Computed values

[DFT-r2SCAN] Fe4MoV5 (No. 123), (110) face, thickness t = 4.1 Å (remark: doubtful): net magnetic moment μ = 0.02 Bohr magnetons per atom
[PET-OMat-S (machine-learned potential)] BiGa2SbS4 (No. 10): V/N = 23.7 Å^3/atom
[DFT-r2SCAN] ordered Hf0.75Zr0.25P (No. 156), neutral v_P (site 2 of 4), supercell size: 32 atoms: N(E) within ~0.4 eV of EF = 0.330 states/eV per atom
[mTASK] ordered AlP0.125As0.75Sb0.125 (No. 25): theoretical maximum bandgap in the neighbourhood of the Fermi energy = 2.122 eV, theoretical electronic gap between occupied and empty levels = 2.122 eV